Calculated properties

When InAu2Pd (#123) is calculated with DFT-PBEsol, the density of states within about 0.2 eV of the Fermi energy is 0.423 states/eV per atom, the average electron speed at the Fermi level is 7.023 10⁵ m/s, the Hill shear modulus is 31.10 GPa, the isotropic Young's modulus in the Voigt–Reuss–Hill (VRH) scheme is 87.50 GPa, the elastic modulus C11 is 183.4 GPa and the elastic modulus C12 is 138.6 GPa.